- intermetallic PdCd2 in I4/mcm, cell parameters taken from PdIn2: PBEsol ⟨d_NN⟩ (Cd site, 15-fold coordination) 3.279 Å